Computed values

- amorphous Si₃N₄ surface with 4.3 NH₂ nm⁻² and 4.3 NH nm⁻², reaction [C2H3O2]* + Mo(C6H6)2 → [C2H3O2]Mo(C6H6)* + C6H6 at a full inhibitor layer of acetic acid (bound by AcOH + NH2* → C2H3O2* + NH3; 4.3 per nm²), less one molecule per cell,, 1.16 nm² slab cell, gas phase at 10 Pa: transition-state theory on HSE06-D3(BJ)//r²SCAN+rVV10 (remark: not checked against measurements; a structure isn't fully relaxed; from a constrained structure, not a true saddle; its edge-sharing tetrahedra may be unusually reactive; one patch of a glass that a learned potential made; the separated products may be too high; the slab has a lower form; the true top may be higher; with estimated vibrations) lg(r_net / s⁻¹) per site, competing pathways excluded, T = 150 °C 0.0, lg(r_net / s⁻¹) per site, competing pathways excluded, T = 250 °C 0.0, lg(r_net / s⁻¹) per site, competing pathways excluded, T = 350 °C -0.1
- amorphous SiO₂ with 4.1×10¹⁴ OH/cm², reaction O-H* + HfCl4 → O-HfCl3* + HCl at a full inhibitor layer of trimethoxy(phenyl)silane (bound by SiPh(OMe)3 + H* → SiC8H11O2* + CH4O; 2.1 per nm²), less one molecule per cell,, 1.45 nm² slab cell, gas phase at 10 Pa: transition-state theory on HSE06-D3(BJ)//r²SCAN+rVV10 (remark: not checked against measurements; one patch of a glass that a learned potential made; the reference layer relaxed to a lower form; the slab has a lower form; with estimated vibrations) lg(r_net / s⁻¹) per site, competing pathways excluded, T = 150 °C 3.5, lg(r_net / s⁻¹) per site, competing pathways excluded, T = 250 °C 4.1, lg(r_net / s⁻¹) per site, competing pathways excluded, T = 350 °C 4.0
- pristine Ru(0001), reaction [C5H6O2]H* + HfCpCl3 → [C5H6O2]Hf(C5H5)Cl2* + HCl (HfCpCl3 = trichloro(cyclopentadienyl)hafnium) at a full inhibitor layer of acetylacetone (enol) (bound by Hacac → C5H7O2* + ½ H2; 2.5 per nm²), 1.57 nm² slab cell, gas phase at 10 Pa: transition-state theory on rev-vdW-DF2//r²SCAN+rVV10 (remark: not checked against measurements; from a constrained structure, not a true saddle; the products lie above the transition state; with estimated vibrations) lg(r_net / s⁻¹) per site, competing pathways excluded, T = 150 °C -3.7, lg(r_net / s⁻¹) per site, competing pathways excluded, T = 250 °C -2.9, lg(r_net / s⁻¹) per site, competing pathways excluded, T = 350 °C -2.3
- amorphous HfO₂ with 6.7×10¹⁴ OH/cm², reaction O-H* + HfCp2Cl2 → O-Hf(C5H5)Cl2* + CpH (HfCp2Cl2 = dichlorobis(cyclopentadienyl)hafnium) at a full inhibitor layer of acetic acid (bound by AcOH + OH* → C2H3O2* + H2O; 6.7 per nm²), less one molecule per cell,, 1.19 nm² slab cell, gas phase at 10 Pa: transition-state theory on HSE06-D3(BJ)//r²SCAN+rVV10 (remark: not checked against measurements; a surface atom is drawn up, over an unknown barrier; from a constrained structure, not a true saddle; one patch of a glass that a learned potential made; the true top may be higher; with estimated vibrations) lg(r_net / s⁻¹) per site, competing pathways excluded, T = 150 °C -12.9, lg(r_net / s⁻¹) per site, competing pathways excluded, T = 250 °C -10.8, lg(r_net / s⁻¹) per site, competing pathways excluded, T = 350 °C -9.4